compound; symmetry; theory; remark; result
ZrV15C8S8; P3m1; OFR2; -; electronic DOS in a window of about ±0.4 eV centered on the Fermi energy 0.705 states/eV per atom
PtAg2Cu3; R3m; EAM (force field); -; "G_VRH 38.90 GPa; polycrystalline Young's modulus (Hill) 106.4 GPa; elastic constant C11 199.1 GPa; elastic constant C12 121.7 GPa; elastic constant C13 89.09 GPa; elastic constant C33 211.4 GPa"
K2Na2OBr2; I4/mmm; rSCAN; doubtful: it includes the strain energy of another functional's geometry; alloy formation enthalpy from the I4/mmm parent compounds K4OBr2 and Na4OBr2 77.87 meV atom⁻¹
Pd3NiCu2; P4/mmm; DFT-PBEsol; -; "electronic DOS in a window of about ±0.2 eV centered on the Fermi energy 0.859 states/eV per atom; spin polarization P close to the Fermi level -55.85 %; G_VRH 42.64 GPa; polycrystalline Young's modulus (Hill) 119.1 GPa; elastic constant C11 207.1 GPa; elastic constant C12 179.1 GPa"